First-principles data

| Crystal | Space group | System | Method | Remark | Result |
|---|---|---|---|---|---|
| first intermediate in the aqueous cleavage of the Si-Sb bond of SiH2(OH)-SbH2 (a cluster model of antimony-doped silicon) by water (helped by NH3) | - | 3 further explicit waters, etchant at 1 mol/L, associative path; at this point: adduct | B3LYP-D4/C-PCM | - | distance between the central Si and the leaving Sb 2.638 Å |
| (-111)-oriented monoclinic HfO2 after surface hydroxylation (2.3 × 10¹⁴ terminal and 2.3 × 10¹⁴ bridging OH groups/cm²) | - | Ti atom (in C6H14O2Ti; bonded to 2 O, and to 3 O of the surface) of the adsorbed product of the step O-H* + O-Ti(OiPr)3* → (O)2Ti(OiPr)2* + iPrOH (earlier: Ti(OiPr)4 binds at O-H and loses OiPr as iPrOH), θ = 0.76 nm⁻² | r2SCAN+rVV10 | the product may have lower forms | shortest Ti–O bond 1.79 Å; largest bond length d(Ti–O) 2.01 Å; minimum adsorbate–substrate bond length d(Ti–O) 1.75 Å; maximum Ti–O bond distance to the substrate 2.29 Å; height above the topmost non-hydrogen atom of the adsorbate-free surface 0.3 Å |
| WCl5⁺ + THF + 2 e⁻ channel of gas-phase electron-impact ionization of WCl5(thf) | - | thf: tetrahydrofuran | r2SCAN-D4//ωB97X-D3(BJ) | not checked against measurements | thermochemical threshold at 0 K 9.38 eV |
| Ru(0001)-(2×2) with 0.25 ML of O in hcp sites | - | Cr atom (bonded to 6 C, and to 3 Ru of the surface) of intact adsorbed Cr(CO)6, θ = 0.99 nm⁻² | r2SCAN ΔSCF on r2SCAN+rVV10 geometries | its lab check passed, but had no case like this; its calibration, in a metal, may not carry over; at best metastable, as a reacted form is lower; less sure for a transition metal in a compound | BE(Cr 2p3/2) relative to the Fermi edge with single-line experimental calibration 574.45 eV |
| bulk BAs (F-43m) in which Si substitutes for 6.25% of the B (N_Si = 2.3×10²¹ cm⁻³) | - | neutral dopants on a regular lattice, r2SCAN cell of the dopant-free crystal, SOC off | r²SCAN | not checked against measurements | Ω_cell × rms electron–dopant matrix element Mkk′ for k and k′ 1.31 Å⁻¹ apart at 0.22 eV from the band edge 27 eV Å³ |
| a rearranged form of bare monoclinic ZrO2(001), after replacing 2.8 O per nm² by 2 Cl each | - | 1.07 nm² cell | RPBE//r2SCAN+rVV10 | a rebuilt layer, which a real surface needn't reach | vacuum potential energy step change from the unmodified surface, relative to the deep-slab potential 0.35 eV |
| cubic zinc monosulfide | - | H in an interstitial position, overall spin moment 1 μB when the defect charge is 0, 0 μB when it is -1 | r2SCAN + one-dimensional multiphonon theory with HSE06 coupling | one charge is never the lowest (negative U); such values missed their lab check badly, and real capture can be far faster | σn (direct multiphonon, 300 K, q = 0) 3.7e-16 cm² |
| parallel bilayer of CdI2-type ZnCl2 on HfS2 midway between AbC AbC and AbC BcA stacking | - | anion positions in capital letters, lowest plane first, strained to remove the lattice mismatch | r2SCAN+rVV10 | not checked against measurements | bilayer energy minus that of the AbC AbC stacking sequence 14.68 meV per unit cell; vertical distance between the nearest atomic planes of adjacent layers 3.195 Å; electrostatic potential of the top vacuum region relative to the bottom one 67.6 mV |
| diamond cubic Si | Fd-3m | Ga on Si's site next to Pt on Si's site, charge 0, spin 1/2, about Cs symmetry | HSE | - | combined contribution of all gallium atoms to the net spin magnetisation 0.02 electrons; combined contribution of all platinum atoms to the net spin magnetisation 0.21 electrons; combined contribution of all silicon atoms to the net spin magnetisation 0.77 electrons |
| amorphous In-Ga-Zn oxide (In:Ga:Zn = 2:3:1) | - | O atom (bonded to 1 In and 2 Ga; 3.96 Å from the defect) at an O vacancy holding one H (charge -1; as H on metal; the missing O was bonded to 1 In, 1 Ga and 2 Zn; nearest metals Zn at 1.8 Å, Zn at 1.9 Å, Ga at 2.1 Å, In at 2.4 Å and In at 3.4 Å) | HSE06 on r2SCAN geometries | such values missed their lab check; a learned potential made the glass; metals trap two of the electrons, and in HSE06 such forms are almost never as stable as charge +1 | ¹⁷O quadrupole coupling constant (C_Q) 5.69 MHz |
| HCl-dosed-and-adsorbed Ge(100)(2×1)-H (one H atop each dimer atom, 3.1 HCl taken up per nm²) | - | simulation cell with a 1.28 nm² cross-section parallel to the surface | r2SCAN+rVV10 | a rebuilt layer, which a real surface needn't reach | avg. Bader partial charge, added Cl on 1 Ge -0.56 e; mean Cl-Ge bond distance for added Cl coordinated to 1 Ge 2.174 Å |
| amorphous Ga-Zn-O with Ga:Zn = 2:1 | - | Zn atom (bonded to 4 O; 3.72 Å from the defect) at an O vacancy (charge +2; the missing O was bonded to 3 Ga; nearest metals Ga at 2.7 Å, Ga at 2.7 Å, Ga at 3.3 Å, Zn at 3.3 Å and Ga at 3.3 Å) | r²SCAN | such values missed their lab check; a learned potential made the glass | C_Q (e²qQ/h) of ⁶⁷Zn 25.5 MHz; electric field gradient asymmetry parameter 0.27 |
| the reaction CF2* → CF* + F* on Mo(110) | - | - | rev-vdW-DF2 | this method missed its lab check; no saddle, as the path falls straight to the products | Ea along the proposed path (from the adsorbed reactant) 0.04 eV |
| tetragonal strontium titanium trioxide | I4/mcm | pair made of a Na substitutional on Sr and a Na substitutional on Sr, charge -1, spin 1/2, about C1 symmetry, nucleus: O with 2 Ti at 1.90 to 1.98 Å and 2 Sr at 2.69 to 2.73 Å, 2.72 Å from the atom with the most spin, mean of 2 alike | HSE | this charge is never the stable one; some of the distortion may be the host's own | smallest-magnitude principal value of the ¹⁷O hyperfine tensor 0.28 MHz; oxygen-17 hyperfine interaction tensor eigenvalue with the middle absolute value 0.46 MHz; principal component of A(¹⁷O) with the largest absolute value -26.4 MHz; core contribution to the ¹⁷O Fermi contact term 7.66 MHz |
| CHCCHCC on Al/Co-terminated CoAl(110) with 4.4 preadsorbed O atoms/nm² | - | 0.91 nm² of surface per periodic cell | RPBE//rev-vdW-DF2 | the same calculation in rev-vdW-DF2 missed its lab check on clean surfaces; the layer rearranges into a lower form than its reference | formation energy with CH4(g) and H2(g) as reference states 8.02 eV; ΔE_ads relative to the clean surface (positive = weaker adsorption) 0.44 eV |
| zinc blende Si0.5Ge0.5 | - | pair made of a B substitutional on Ge and O in an interstitial position, an ordered alloy, charge -1, Cs symmetry, local vibrational mode: the 5th highest of 11, mostly of atoms other than the defect's O and B | r²SCAN | - | kinetic energy fraction of the mode localized on the larger contributor of the 2 Si neighbors at 2.10 Å from the defect B 0.24; mode KE fraction on one Si at 2.10 Å from defect B (lower of 2 values) 0.20; squared amplitude of the normalized mass-weighted eigenvector on a Si atom 2.11 Å from the defect B 0.15; squared amplitude of the normalized mass-weighted eigenvector on a Si atom 1.59 Å from the defect O 0.09; proportion of the vibrational mode's kinetic energy localised on the oxygen of the defect 0.02 |
| the reaction MoN(PF3)3* → Mo(PF3)3* + N* on Mo/N-terminated β-Mo2N(001) | - | - | RPBE//rev-vdW-DF2 | the program warned about an electronic state; the top lies below the separated reactants or products | activation barrier relative to the adsorbed reactant -0.08 eV |
| Nb4N3 | I4/mmm | In substitutional on N, lowest of the nonequivalent sites, elemental-reference or zero-vacancy-energy bounds for the rich limits, equilibrium with other compounds disregarded | optB86b-vdW on r2SCAN geometries | not checked against measurements | solution energy of In under Nb-rich conditions, relative to bulk In 7.27 eV; solution energy of In under N-rich conditions, relative to bulk In 9.95 eV |
| titanium(III) nitride | Fm-3m | decohesion at a (100) layer of sulfur atoms substituting for nitrogen, S at 2.79 atoms per nm² = 1 per 4 primitive cells of the plane, no net charge, fracture between atomic planes spaced 2.12 Å, Ti+N-terminated on both sides | r²SCAN | - | rigid-body separation energy E_sep at a crack opening of 0.25 Å 0.418 J/m^2; rigid-body separation energy E_sep at a crack opening of 0.37 Å 0.739 J/m^2; rigid-body separation energy E_sep at a crack opening of 0.45 Å 0.955 J/m^2; rigid-body separation energy E_sep at a crack opening of 0.65 Å 1.453 J/m^2; rigid-body separation energy E_sep at a crack opening of 0.9 Å 1.917 J/m^2; rigid-body separation energy E_sep at a crack opening of 1.4 Å 2.446 J/m^2 |
| 3C-carborundum | - | Mn substitutional on Si, neutral charge state, spin magnetic moment 3 μB | HSE | rough, as its electronic state depends on the k-points; rough, as a distortion around the defect is nearly unstable | on-site spring constant k_min of manganese in the most compliant direction 17.9 eV/Å²; intermediate principal on-site spring constant k_mid of manganese 18.6 eV/Å²; largest eigenvalue of the on-site force-constant matrix of Mn 18.6 eV/Å² |
| gas-phase reaction Sc(N(CH3)2)3 + NH2 → Sc(CH3NCH2)(N(CH3)2)2 + NH3 | - | - | transition-state theory with Eckart tunneling on PW6B95-D3(BJ)//ωB97X-D3(BJ) | not checked against measurements; in ωB97M-V at 300 °C it's limited by collisions, so only an upper bound; overstated, as the saddle lies below the reactants | log₁₀ of the rate coefficient in cm³ molecule⁻¹ s⁻¹ at 100 °C in the high-pressure limit -9.2; log₁₀ of the rate coefficient in cm³ molecule⁻¹ s⁻¹ at 200 °C in the high-pressure limit -9.2; log₁₀ of the rate coefficient in cm³ molecule⁻¹ s⁻¹ at 300 °C in the high-pressure limit -9.1; log₁₀ of the rate coefficient in cm³ molecule⁻¹ s⁻¹ at 400 °C in the high-pressure limit -9.1 |
| hexagonal lanthanum sesquioxide | P-3m1 | pair made of a Zr substitutional on La and an O monovacancy, charge +2, spin 1/2, on the O site with 4 La at a mean 2.39 Å, about C3v symmetry, nucleus: O with 6 La at 2.63 to 2.80 Å, 2.63 Å from the atom with the most spin, mean of 3 alike | DD-PBE0 on HSE06 geometries | - | isotropic part of the ¹⁷O hyperfine tensor -4.02 MHz; anisotropic ¹⁷O hyperfine coupling constant b (A∥ = a + 2b) -1.48 MHz; ¹⁷O quadrupole coupling constant 0.54 MHz; atomic spin population (Voronoi partitioning) 0.037 electrons |
| cobalt disilicide | Fm-3m | Cr diffusing by the vacancy mechanism, Co-site species + V_Co pair, chemical-potential range cut off by elemental precipitation or spontaneous vacancies, stability against other compounds not imposed | optB86b-vdW on r2SCAN geometries | the same calculation in r2SCAN missed its lab check; an upper bound; diffusion in real samples may be far faster | Co-rich activation energy for diffusion via equilibrium vacancies 3.37 eV; Si-rich activation energy for diffusion via equilibrium vacancies 2.03 eV |
| pristine AlN(10-10) | - | ordered monolayer of the sulfonic acid C4H10O3S (R-SO3H → RSO3* + H*, R = butyl, H* on a surface anion), 2-molecule cell, 4.32 molecules/nm² | optB88-vdW on rev-vdW-DF2 geometries | this kind of calculation missed its lab check; such changes were mostly too negative | change in work function after coating, taken as the vacuum-level step with band bending neglected -0.24 eV |
| alpha-SnO | P4/nmm | F on O's site next to In on Sn's site, charge 0, atom: In with 3 O at 2.30 to 2.44 Å and 1 F at 2.51 Å, part of the defect | HSE06 ΔSCF on r2SCAN geometries | such values missed their lab check, which had only other elements | In 3d core-level binding energy shift relative to substitutional In on the Sn site in charge state -1 0.37 eV |
| (101) face of alpha-cristobalite SiO2 with 2.4 O-bound trimethylsilyl groups and 2.4 OH groups per square nanometre | - | O atom (in a molecule with no bond to the surface; bonded to C; accepting an H bond from O) of intact adsorbed butanal, θ = 0.61 nm⁻² | PBEsol ΔSCF on r2SCAN+rVV10 geometries | its lab check passed, but had no case like this; one of several forms of this termination; at best metastable, as a reacted form is lower; less sure, as electrons probably drifted into a level that the hole pulls down | O 1s binding energy (referenced to the vacuum level of the adsorbate-free surface, calibrated to one measured line) 537.52 eV; O 1s binding energy shift relative to the substrate peak 0.30 eV |
| monoclinic (P21/c) Hf0.5Zr0.5O2 with Ca on 6.25% of the cation sites and Ta on 12.5% of the cation sites | - | stress-free, one quasi-random Hf13Zr13Ta4Ca2O64 cell | HSE06 on r2SCAN+rVV10 geometries | not checked against measurements | calculated Eg (counting any defect levels) 5.16 eV |
| substitutionally Cl-doped Zn2SnO4 (P4122) (3.12% of O sites, 1.5×10²¹ cm⁻³) | - | periodic array of neutral dopants, site beside 3 Zn and 1 Sn, at the undoped r2SCAN lattice, site symmetry 1, no SOC | LAK on r2SCAN geometries | not checked against measurements | EF − E_CBM 1.343 eV |
| indium on the hafnium site near the interface of a-HfO2 on a-InGa3Zn2O8 | - | within a-HfO2, 0.6 Å beyond interface 2, first shell of 6 O | HISS | one site in one model; a metastable level in HSE06; the same calculation in HSE06 missed its lab check | Fermi level above the amorphous InGa3Zn2O8 VBM at which charge states 0 and -1 have equal formation energy 1.37 eV |
| amorphous In-Zn-O with In:Zn = 1:5 | - | Zn atom (neighbours O at 1.84, 1.86 and 1.93 Å; nearest metal Zn at 2.73 Å; 2.46 Å from the defect) at an O vacancy (charge +2; the missing O was bonded to 1 In and 3 Zn; nearest metals Zn at 2.0 Å, Zn at 2.2 Å, Zn at 2.5 Å, In at 2.6 Å and In at 3.3 Å) | r2SCAN ΔSCF | not checked against measurements; a learned potential made the glass; without the cell's charged background, about 0.2 eV higher per unit of positive charge | Zn 2p XPS binding energy shift vs. the mean over Zn atoms in the defect-free film 0.94 eV |
| hydroxylated α-Al2O3(0001) surface with 15.3 bridging OH groups per nm² | - | band of the antisymmetric Mo-F stretch of F bonded to Mo (one mode per cell) at the reacting site after the step O-H* + O-MoF5* → (O)2MoF4* + HF (earlier: MoF6 binds at O-H and loses F as HF), cell covering 1.4 square nanometres | rev-vdW-DF2 | such values missed their lab check in r2SCAN+rVV10; the product may have lower forms; less sure, as it couples to atoms that were held | harmonic frequency 438 cm⁻¹ |
| elementary step Pt(acac)* + O* → Pt* + CH3C(O)2CHC(CH3)O* on the Pt(111) surface | - | acac: acetylacetonate | r2SCAN+rVV10//rev-vdW-DF2 | the same calculation in rev-vdW-DF2 missed its lab check; the path may rise further; the barrier may be too low, as DFT didn't follow the whole path; only an estimate, as no saddle converged | activation barrier with respect to the separately adsorbed reactants 1.62 eV |